First-principles data

moncheite (PtTe2), -1.5% biaxial (10-10) strain at constant perpendicular cell length by DFT (PBEsol) -> electronic DOS in a window of about ±0.2 eV centered on the Fermi energy 0.398 states/eV per atom, Fermi-surface average of v_F 5.763 10⁵ m/s, energy difference ΔE with respect to the unstrained lattice 5.372 meV/atom, mean in-plane stress (negative in compression) -2.415 GPa
Ge4 Ni2 Pd1 Pt1 (Pm) by r2SCAN meta-GGA -> electronic DOS in a window of about ±0.2 eV centered on the Fermi energy 0.263 states/eV per atom
Al2 Ca1 La1 O6 (Fm-3m) by r2SCAN meta-GGA -> electronic DOS in a window of about ±0.2 eV centered on the Fermi energy 0.481 states/eV per atom
C5 Si2 Ti1 V2 (R3m), with the lattice vectors of TiMo2Si2C5 by vdW-DF2 -> electronic DOS in a window of about ±0.2 eV centered on the Fermi energy 0.535 states/eV per atom, spin polarization P close to the Fermi level 15.53 %, largest atomic spin magnetic moment 0.453 μ_B
Co1 Cr1 Fe1 Si1 (F-43m) by r2SCAN meta-GGA (remark: doubtful) -> electronic DOS in a window of about ±0.2 eV centered on the Fermi energy 0.454 states/eV per atom, Fermi-surface average of v_F 2.401 10⁵ m/s, spin polarization P close to the Fermi level 87.48 %, largest atomic spin magnetic moment 2.860 μ_B
B2 LuAu (Pm-3m), under biaxial strain of +3% in the (001) plane by r2SCAN meta-GGA (remark: doubtful: the k-mesh, or the interpolation on it, may be too coarse) -> electronic DOS in a window of about ±0.2 eV centered on the Fermi energy 0.478 states/eV per atom
C1 N1 Zr2 (P4/mmm), +2.4% biaxial (001) strain at constant perpendicular cell length by DFT (PBEsol) -> electronic DOS in a window of about ±0.2 eV centered on the Fermi energy 0.266 states/eV per atom, Fermi-surface average of v_F 7.690 10⁵ m/s
C40 VSi2 (P6_222) by WC -> electronic DOS in a window of about ±0.2 eV centered on the Fermi energy 0.579 states/eV per atom
Ag1 Cu1 Sn2 (P4mm) by PBE+SOC -> electronic DOS in a window of about ±0.2 eV centered on the Fermi energy 0.443 states/eV per atom, Fermi-surface average of v_F 8.722 10⁵ m/s
Mo1 Re1 S2 Te2 (P3m1) by DFT-LDA -> electronic DOS in a window of about ±0.2 eV centered on the Fermi energy 0.474 states/eV per atom
Zr5C2N3 (C2/m) by DFT-LDA -> electronic DOS in a window of about ±0.2 eV centered on the Fermi energy 0.281 states/eV per atom
Co3 Ge2 Si1 Ti3 (P-6), under biaxial strain of +1% in the (0001) plane by DFT (PBEsol) -> electronic DOS in a window of about ±0.2 eV centered on the Fermi energy 0.841 states/eV per atom, energy difference ΔE with respect to the unstrained lattice 2.265 meV/atom, mean in-plane stress (negative in compression) 2.617 GPa
Ge2 La2 Mg1 (P4/mbm) by r2SCAN meta-GGA -> electronic DOS in a window of about ±0.2 eV centered on the Fermi energy 0.312 states/eV per atom
Ge2 Pd4 Pt2 Si1 (Pm) by r2SCAN meta-GGA -> electronic DOS in a window of about ±0.2 eV centered on the Fermi energy 0.206 states/eV per atom
As1 Ga1 La2 Pt2 (Imm2) by optB88-vdW -> electronic DOS in a window of about ±0.2 eV centered on the Fermi energy 0.470 states/eV per atom
Ag2 Cu1 In1 (P4/mmm) by TPSS -> electronic DOS in a window of about ±0.2 eV centered on the Fermi energy 0.284 states/eV per atom, Fermi-surface average of v_F 11.66 10⁵ m/s
Ni3Cu (I4/mmm) by DFT (PBEsol) -> electronic DOS in a window of about ±0.2 eV centered on the Fermi energy 1.268 states/eV per atom, Fermi-surface average of v_F 2.143 10⁵ m/s, spin polarization P close to the Fermi level -70.86 %, largest atomic spin magnetic moment 0.596 μ_B
MnFeAl2 (P4/mmm), -0.5% uniaxial strain along [100] by optB86b-vdW -> electronic DOS in a window of about ±0.2 eV centered on the Fermi energy 0.794 states/eV per atom, Fermi-surface average of v_F 2.688 10⁵ m/s, spin polarization P close to the Fermi level -56.15 %, largest atomic spin magnetic moment 2.136 μ_B
Ca1 Ga8 Sc1 (C2/m), +2.25% shear deformation between [001] and [010] by DFT (PBEsol) (remark: doubtful) -> electronic DOS in a window of about ±0.2 eV centered on the Fermi energy 0.412 states/eV per atom
N1 Ti1 (Fm-3m), with the lattice vectors of ZrN by r2SCAN meta-GGA -> electronic DOS in a window of about ±0.2 eV centered on the Fermi energy 0.592 states/eV per atom, Fermi-surface average of v_F 5.434 10⁵ m/s, Voigt–Reuss–Hill shear modulus 83.88 GPa, Hill-averaged Young's modulus 190.3 GPa, second-order elastic constant C11 141.1 GPa, second-order elastic constant C12 59.63 GPa; vs experimental value: unstrained N1 Ti1 (cubic, Fm-3m): shear modulus = 192 GPa, Young's modulus = 370 GPa
Fe1 Li1 P1 (P4/nmm) by DFT-LDA -> electronic DOS in a window of about ±0.2 eV centered on the Fermi energy 0.510 states/eV per atom
O1 Ta1 Te1 (Pmn2_1), with the lattice vectors of TaOSe by DFT (PBEsol) -> electronic DOS in a window of about ±0.2 eV centered on the Fermi energy 0.569 states/eV per atom
Fe1 O6 Ru1 Sb2 (R3) by vdW-DF-C09 -> electronic DOS in a window of about ±0.2 eV centered on the Fermi energy 0.617 states/eV per atom, spin polarization P close to the Fermi level 29.34 %, largest atomic spin magnetic moment 3.560 μ_B
Co1 Si4 Ti1 (Amm2) by DFT (PBEsol) -> electronic DOS in a window of about ±0.2 eV centered on the Fermi energy 0.559 states/eV per atom
Au1 C1 Nb1 Sn1 (P3m1), under 0.5 GPa by DFT (PBE) (remark: doubtful) -> electronic DOS in a window of about ±0.2 eV centered on the Fermi energy 0.527 states/eV per atom
S3 W1 (Pm-3m) by r2SCAN meta-GGA -> electronic DOS in a window of about ±0.2 eV centered on the Fermi energy 0.624 states/eV per atom, Fermi-surface average of v_F 5.256 10⁵ m/s
Ge2 Pt3 Zn3 (Pm), under biaxial strain of -1.6% in the (001) plane by DFT (PBE) -> electronic DOS in a window of about ±0.2 eV centered on the Fermi energy 0.308 states/eV per atom
double perovskite Ba2CaOsO6, under 6 GPa by DFT (PBE) -> electronic DOS in a window of about ±0.2 eV centered on the Fermi energy 0.476 states/eV per atom, spin polarization P close to the Fermi level 78.68 %, largest atomic spin magnetic moment 1.237 μ_B
Ag (Im-3m) by DFT (PBEsol) -> electronic DOS in a window of about ±0.2 eV centered on the Fermi energy 0.279 states/eV per atom, Fermi-surface average of v_F 13.76 10⁵ m/s, second-order elastic constant C11 108.5 GPa, second-order elastic constant C12 119.4 GPa, second-order elastic constant C44 67.38 GPa
Ni1 Pt1 Sn2 (P-3m1) by PBEsol+SOC -> electronic DOS in a window of about ±0.2 eV centered on the Fermi energy 0.462 states/eV per atom, Fermi-surface average of v_F 7.767 10⁵ m/s
Br2 La1 Zr1 (R3m) by SCAN (remark: doubtful: the average over energy may be far from the value at the Fermi level itself, and can even change the other way) -> electronic DOS in a window of about ±0.2 eV centered on the Fermi energy 1.032 states/eV per atom
Hf4TiC2N3 (R3m), -1.5% uniaxial strain along [0001] by rSCAN -> electronic DOS in a window of about ±0.2 eV centered on the Fermi energy 0.241 states/eV per atom